Computed values

| Compound | Space group | System | Theory | Sc surface-atom displacement along the outward normal, referenced to the slab center [Å] |
|---|---|---|---|---|
| Sc₆PTe₃Se₂ | #12 | (101̄) surface, Sc-terminated, with 2 Sc beneath | r²SCAN | -0.46 |